Simulation summary

DFT-LDA run on TaMo2ReS8 in P2/m, at 4.5 GPa finished: density of states within about 0.4 eV of the Fermi level = 0.497 states/eV per atom
r2SCAN+rVV10 run on LaYGa2O6 in I-42m finished: formation energy = -3.01 eV per atom